Simulation summary

rev-vdW-DF2 gives atomic nitrogen occupying a subsurface interstice of the stepped Mo(321) facet (least strongly bound atom of the N adlayer (10.8 nm⁻², 6 per cell), lowest-energy site at a depth of 2.15 to 4.3 Å, other adatoms remaining on the surface) (remark: a whole plane shifted sideways, so it may depend on the slab's size) a maximal host-lattice displacement u_max produced jointly by all N atoms in the cell of 0.94 Å and a N-induced host strain energy (supercell total for all N atoms) of 4.72 eV.

rev-vdW-DF2 predicts that the atomic F adsorbate on the Rh(111) slab (least strongly bound atom of the F adlayer (5.3 nm⁻², 3 per cell), lowest-energy site, other adatoms remaining on the surface) has a maximal host-lattice displacement u_max produced jointly by all F atoms in the cell of 0.03 Å and a F-induced host strain energy (supercell total for all F atoms) of 0.07 eV.

rev-vdW-DF2 predicts that the atomic F adsorbate on the Cu(110) slab (fluorine in the energetically favored site, area density 1.8 nm⁻²) (remark: has an imaginary mode, so a lower structure may lie near) has a largest host-lattice atomic displacement u_max of 0.12 Å and a host-lattice strain energy of 0.07 eV.

rev-vdW-DF2 gives subsurface H interstitial in Ru(101̄1) (1.5 hydrogen atoms per nm², in the most stable of the sites lying up to 2.15 Å under the surface) a largest host-lattice atomic displacement u_max of 0.05 Å and a host-lattice strain energy of 0.11 eV.

rev-vdW-DF2 predicts that subsurface interstitial N under the Mo/Si-terminated tetragonal MoSi2(110) surface (the most weakly bound atom of an adsorbed layer of 5.6 N atoms/nm² (3 per cell), with the others left on the surface, most stable site up to 2.15 Å deep) (remark: metastable, as a structure with another adatom moved lies lower) has a maximal host-lattice displacement u_max produced jointly by all N atoms in the cell of 1.06 Å and a N-induced host strain energy (supercell total for all N atoms) of 2.51 eV.